Task: estimate the WC result for Sn2Cu3Li [P-3m1, No. 164].
Answer: DOS near E_F (about ±0.4 eV) 0.376 states/eV per atom

Q: What does LDA give for Si3C2Ge [P3m1] (remark: doubtful: the average over energy may be far from the value at the Fermi level itself, and can even change the other way)?
A: The DOS near E_F (about ±0.4 eV) is 0.225 states/eV per atom.

Q: What does PBE+D3(BJ) give for Mo3TaS7Te [Cm, No. 8] ((100) biaxial strain, ε_∥ = -1.5%, ε_⊥ = 0) (remark: doubtful)?
A: The DOS near E_F (about ±0.4 eV) is 0.275 states/eV per atom.

Task: estimate the PBEsol result for Bi2ZnAlCu12 [P-6m2, No. 187] (under uniaxial strain of -2.4% in the [11-20] direction, other dimensions fixed).
Answer: DOS near E_F (about ±0.4 eV) 0.312 states/eV per atom, strain energy per atom 3.680 meV per atom and σ (uniaxial, tension positive) -3.841 GPa

Q: What does PBE give for ordered W0.25Mo0.75N [P-3m1, No. 164]?
A: The DOS near E_F (about ±0.4 eV) is 0.396 states/eV per atom.

Q: What does PBEsol give for Cu2As2O7 [C2/m, No. 12]?
A: The DOS near E_F (about ±0.4 eV) is 0.211 states/eV per atom, the spin polarization around the Fermi energy is -9.34 % and the maximum atom-resolved spin moment is 0.552 μB.

Q: What does PBE give for CoMn [R-3m, No. 166]?
A: The DOS near E_F (about ±0.4 eV) is 1.628 states/eV per atom, the spin polarization around the Fermi energy is 4.53 % and the maximum atom-resolved spin moment is 0.551 μB.

Q: What does r2SCAN give for C14 Co2Ta [P63/mmc, No. 194]?
A: The DOS near E_F (about ±0.4 eV) is 1.312 states/eV per atom.